First-principles data

Q: What does RPBE//rev-vdW-DF2 give for the reaction SiH3CH3* → SiH2CH3* + H* on Si-terminated tetragonal MoSi2(112) precovered with 3.6 (Cp) per nm² (in-plane cell area 1.65 nm²) (remark: the layer rearranges into a higher form than its reference, and a lower one may exist; the search may have missed a lower arrangement of the layer)?
A: The reverse activation energy relative to the separately adsorbed products is 1.01 eV and the transition-state energy referenced to the vapour-phase reactant is 1.85 eV.

Task: estimate the rev-vdW-DF2 result for *SiH4 → *SiH3 + *H on N(CH3)2*-precovered Mo(110), 2.7 N(CH3)2* nm⁻² (in-plane cell area 1.12 nm²) (remark: this method missed its lab check on clean surfaces' barriers).
Answer: reverse activation energy relative to the separately adsorbed products 0.44 eV and transition-state energy referenced to the vapour-phase reactant -2.52 eV

Task: estimate the RPBE//rev-vdW-DF2 result for the reaction CH3CH2OH* → CH3CH2O* + H* on Ru(0001) precovered with 4.9 C2H5 per nm² (1.02 nm² cell) (remark: the layer has a lower arrangement that the search missed; the layer rearranges into a lower form than its reference; the search may have missed a lower arrangement of the layer).
Answer: reverse activation energy relative to the separately adsorbed products 0.81 eV and change in transition-state energy from the clean surface, with both energies relative to the gas 0.22 eV

Q: What does RPBE//rev-vdW-DF2 give for SiH2Cl2* → SiHCl2* + H* on TaSi2(10-12), Si-terminated, 3.9 N(CH3)2 nm⁻² precoverage (in-plane cell area 1.53 nm²) (remark: the layer rearranges into a higher form than its reference, and a lower one may exist; the surface itself rearranges; getting through the layer probably has a higher barrier)?
A: The reverse activation energy relative to the separately adsorbed products is 0.04 eV.

Task: estimate the RPBE//rev-vdW-DF2 result for the reaction SiH4* → SiH3* + H* on Si-terminated tetragonal WSi2(112) precovered with 4.0 N(CH3)2 per nm² (in-plane cell area 1.24 nm²).
Answer: reverse activation energy relative to the separately adsorbed products 1.49 eV and transition-state energy referenced to the vapour-phase reactant 1.50 eV

Q: What does RPBE//rev-vdW-DF2 give for the reaction CpH* → (Cp)* + H* on Ni-terminated δ-Ni2Si(100) (axes b < a < c) precovered with 15.3 Si per nm² (in-plane cell area 1.05 nm²) (remark: the surface itself rearranges)?
A: The reverse activation energy relative to the separately adsorbed products is 0.81 eV.

Q: What does RPBE//rev-vdW-DF2 give for the bond-breaking step CH3CH2I* → CH3CHI* + H* on iodine-precovered iridium (111), 4.8 I nm⁻² (in-plane cell area 1.03 nm²) (remark: an adsorbed state may be short-lived)?
A: The reverse activation energy relative to the separately adsorbed products is 0.75 eV.

Task: estimate the RPBE//rev-vdW-DF2 result for SiH3CH3(ads) → CH3(ads) + SiH3(ads) on CoSi2(111) (Si termination, Co precoverage 5.4 nm⁻²) (in-plane cell area 1.12 nm²) (remark: the program warned about an electronic state; only an estimate, as no saddle converged).
Answer: reverse activation energy relative to the separately adsorbed products 1.16 eV

Task: estimate the optB88-vdW//rev-vdW-DF2 result for Si2Cl6* scission to SiCl2SiCl3* + Cl* on Si-terminated IrSi (011) (axis convention b < a < c) precovered by 10.2 P nm⁻² (in-plane cell area 1.57 nm²) (remark: the same calculation in rev-vdW-DF2 missed its lab check on clean surfaces' barriers; the surface itself rearranges; the layer rearranges into a higher form than its reference, and a lower one may exist; an adsorbed state may be short-lived; the saddle has no imaginary mode on a rigid slab; DFT didn't follow the whole path).
Answer: reverse activation energy relative to the separately adsorbed products 0.41 eV

Q: What does optB88-vdW//rev-vdW-DF2 give for NiCl2(ad) → NiCl(ad) + Cl(ad) on Al/Ni-terminated NiAl(110) precovered with CH3 at 7.5 × 10¹⁴ cm⁻² (in-plane cell area 0.94 nm²) (remark: the same calculation in rev-vdW-DF2 missed its lab check on clean surfaces' barriers; the layer rearranges into a lower form than its reference; an adsorbed state may be short-lived; the layer has a lower arrangement that the search missed; the saddle has no imaginary mode on a rigid slab; the layer rearranges into a higher form than its reference, and a lower one may exist; the barrier may be too low, as DFT didn't follow the whole path)?
A: The reverse activation energy relative to the separately adsorbed products is 1.54 eV.

Q: What does optB88-vdW//rev-vdW-DF2 give for Al(CH3)3* → Al(CH3)2* + CH3* on the (111) face of Al3Sc, Al/Sc-terminated, with 8.6 Cl nm⁻² preadsorbed (in-plane cell area 1.16 nm²) (remark: the same calculation in rev-vdW-DF2 missed its lab check on clean surfaces' barriers; the layer rearranges into a higher form than its reference, and a lower one may exist)?
A: The reverse activation energy relative to the separately adsorbed products is 1.64 eV.

Task: estimate the rev-vdW-DF2 result for the ALD surface step HCOOH* + F* → HCOO* + HF* on Rh(111) with 9.9 nm⁻² of preadsorbed F (in-plane cell area 1.01 nm²) (remark: this method missed its lab check on clean surfaces' barriers; an adsorbed state may be short-lived; only an estimate, as no saddle converged).
Answer: reverse activation energy relative to the separately adsorbed products 1.31 eV

Q: What does rev-vdW-DF2 give for Al(CH3)3(ads) → Al(CH3)2(ads) + CH3(ads) on Al3Ti(110) (Al termination, F precoverage 15.0 nm⁻²) (in-plane cell area 1.4 nm²) (remark: this method missed its lab check on clean surfaces' barriers; the surface itself rearranges; the layer rearranges into a lower form than its reference; the layer has a lower arrangement that the search missed; the saddle has no imaginary mode on a rigid slab; may include a further rebuilding of the surface; the saddle is mainly another motion than the bond's breaking)?
A: The reverse activation energy relative to the separately adsorbed products is 2.19 eV.

Q: What does RPBE//rev-vdW-DF2 give for the elementary step SiH3Cl* → SiH3* + Cl* on NiSi(111) (Ni/Si termination) precovered with 6.9 Cl nm⁻² (in-plane cell area 1.16 nm²) (remark: the layer rearranges into a higher form than its reference, and a lower one may exist; the surface itself rearranges; DFT didn't follow the whole path)?
A: The reverse activation energy relative to the separately adsorbed products is 1.69 eV.

Q: What does rev-vdW-DF2 give for adsorbed Si3H8 → adsorbed SiH3SiHSiH3 + adsorbed H on Co/Si-terminated CoSi(100) bearing 0.6 iPr-dad ligands per nm² (1.56 nm² cell, iPr-dad: 1,4-diisopropyl-1,4-diazabutadiene) (remark: this method missed its lab check on clean surfaces' barriers)?
A: The reverse activation energy relative to the separately adsorbed products is 0.94 eV and the transition-state energy referenced to the vapour-phase reactant is -3.22 eV.

Q: What does RPBE//rev-vdW-DF2 give for the reaction RuCl4* + Si* → RuCl3* + SiCl* on Ru/Si-terminated CsCl-type RuSi(110) precovered with 14.4 Si per nm² (0.97 nm² cell) (remark: the surface itself rearranges; the layer rearranges into a higher form than its reference, and a lower one may exist; an adsorbed state may be short-lived; only an estimate, as no saddle converged)?
A: The reverse activation energy relative to the separately adsorbed products is 4.14 eV.

Task: estimate the rev-vdW-DF2 result for the dissociation of adsorbed H2 into 2 adsorbed H on Al-terminated RuAl(100) precovered with I at 5.6 atoms/nm² (in-plane cell area 1.07 nm²) (remark: this method missed its lab check on clean surfaces' barriers).
Answer: reverse activation energy relative to the separately adsorbed products 1.26 eV, transition-state energy referenced to the vapour-phase reactant 0.85 eV and change in transition-state energy from the clean surface, with both energies relative to the gas 0.04 eV

Q: What does r2SCAN+rVV10//rev-vdW-DF2 give for the AlCl* → Al* + Cl* step on Al/Rh-terminated RhAl(110) carrying a preadsorbed oxygen density of 8.9 per nm² (in-plane cell area 1.01 nm²) (remark: the same calculation in rev-vdW-DF2 missed its lab check on clean surfaces' barriers; the surface itself rearranges; the saddle has no imaginary mode on a rigid slab; the layer rearranges into a higher form than its reference, and a lower one may exist; may include a further rebuilding of the surface)?
A: The reverse activation energy relative to the separately adsorbed products is 1.04 eV.

Q: What does r2SCAN+rVV10//rev-vdW-DF2 give for loss of Cl from SiH2Cl2* giving SiH2Cl* + Cl* on Si-terminated MnP-type RhSi(011), axes b < a < c, pre-dosed with 12.6 Si per nm² (in-plane cell area 1.58 nm²) (remark: the same calculation in rev-vdW-DF2 missed its lab check on clean surfaces' barriers; the surface itself rearranges; the search may have missed a lower arrangement of the layer)?
A: The reverse activation energy relative to the separately adsorbed products is 1.45 eV.

Q: What does optB88-vdW//rev-vdW-DF2 give for SiH4* dissociation into SiH3* and H* on Si-terminated Mo3Si(110) with 7.4 preadsorbed Br atoms per nm² (in-plane cell area 1.35 nm²) (remark: the same calculation in rev-vdW-DF2 missed its lab check on clean surfaces' barriers; the layer rearranges into a higher form than its reference, and a lower one may exist; an adsorbed state may be short-lived)?
A: The reverse activation energy relative to the separately adsorbed products is 0.30 eV.

Q: What does optB88-vdW//rev-vdW-DF2 give for the reaction CH4* → CH3* + H* on Al/Co-terminated CoAl(110) precovered with 4.4 AlCl per nm² (0.91 nm² cell) (remark: the same calculation in rev-vdW-DF2 missed its lab check on clean surfaces' barriers)?
A: The reverse activation energy relative to the separately adsorbed products is 0.83 eV, the transition-state energy referenced to the vapour-phase reactant is 0.45 eV and the change in transition-state energy from the clean surface, with both energies relative to the gas is -0.11 eV.

Q: What does rev-vdW-DF2 give for the reaction CuCl* → Cu* + Cl* on Al-terminated θ-CuAl2(001) precovered with 19.2 H per nm² (in-plane cell area 1.46 nm²) (remark: this method missed its lab check on clean surfaces' barriers; the surface itself rearranges; the barrier may be too high, as the path starts above the reactants' lowest state; the saddle has no imaginary mode on a rigid slab; the layer rearranges into a higher form than its reference, and a lower one may exist; the saddle is mainly another motion than the bond's breaking)?
A: The reverse activation energy relative to the separately adsorbed products is 0.71 eV.

Q: What does optB88-vdW//rev-vdW-DF2 give for the CH3CHCH2* → CH2CHCH2* + H* elementary reaction on Si-terminated PtSi ((011) facet, axes b < a < c) with an Si precoverage of 15.8 per nm² (in-plane cell area 1.58 nm²) (remark: the same calculation in rev-vdW-DF2 missed its lab check on clean surfaces' barriers; the surface itself rearranges; the layer rearranges into a lower form than its reference; an adsorbed state may be short-lived; the barrier may be too high, as the path starts above the reactants' lowest state; the search may have missed a lower arrangement of the layer)?
A: The reverse activation energy relative to the separately adsorbed products is 1.85 eV.